Calculated properties

When Ba2HFI2 [P2_1/m] ((2+2) SL) is calculated with r2SCAN meta-GGA, the mean distance from F to its 4 nearest neighbours is 2.698 Å and the mean distance from H to its 4 nearest neighbours is 2.717 Å.